Calculated properties

formula, space group, functional, result
Ge2Sc3SbSe4Te4, C222, DFT (PBE), mean distance from Sb to its 6 nearest neighbours 2.966 Å
monoclinic Bi4SbAs3Se6Te6, "Pm, #6", PBE+D3(BJ), mean distance from Sb to its 6 nearest neighbours 2.971 Å; mean distance from As to its 6 nearest neighbours 2.865 Å
monoclinic Pd3Sb2Se2, "C2/m, #12", DFT (PBE), mean distance from Sb to its 6 nearest neighbours 2.857 Å
monoclinic BiSb5As6, "Cm, #8", DFT (PBE), mean distance from Sb to its 6 nearest neighbours 3.096 Å; mean distance from Bi to its 6 nearest neighbours 3.143 Å